## trigonal CsMnBiCl6 [P312, No. 149], (11-20) surface, 3.4 Å slab
AM05 results
ionization potential: 5.50 eV

## Mg2SSe [I-42d], (110) surface, 6.1 Å film
PBEsol+D3 results
ionization potential: 5.80 eV

## MgAg2SiTe4 [I-42m], (100) surface, 9.4 Å film
DFT-HSE06 results
remark: doubtful: the cells may differ in a second way, such as a distortion that only some of them made, so their differences needn't come from the stated change
ionization potential: 5.63 eV

## tetragonal B4CO4 [I-4, No. 82], (110) surface, 12.1 Å slab
DFT-HSE06 results
ionization potential: 7.94 eV

## kermesite (antimony oxysulfide), free-standing 2D crystal, layer count 1
rev-vdW-DF2 results
ionization potential: 5.47 eV

## GeSiO4 [Cmmm], (010) surface, 9.2 Å film
HSEsol results
ionization potential: 8.78 eV

## Tl2HSBr, (100) film, about 12 Å thick (on the ordered crystal's own axes), with In for the outermost Tl
DFT-PBEsol results
ionization potential: 4.78 eV

## orthorhombic LaCrS3 [Pnma, No. 62], (001) surface, 19.4 Å slab
optB88-vdW results
ionization potential: 4.56 eV